near-interfacial V_O defect containing 2 added H atoms, a-Al2O3 on a-InGaZn4O7, d_int = 1.0 Å (in a-InGaZn4O7, from interface #1)
functional: TASK
remark: one site in one model; one charge is only metastable; the same calculation in HSE06 missed its lab check
defect level (+2/+1) above E_V of a-InGaZn4O7: 4.11 eV

near-interfacial V_O defect containing 2 added H atoms, a-HfO2 on a-InGaZn4O7, d_int = 0.9 Å (in a-InGaZn4O7, from interface #2)
functional: r2SCAN
remark: one site in one model; one charge is only metastable; includes a wider rearrangement of the stack; the same calculation in HSE06 missed its lab check
defect level (+2/0) above E_V of a-InGaZn4O7: 2.56 eV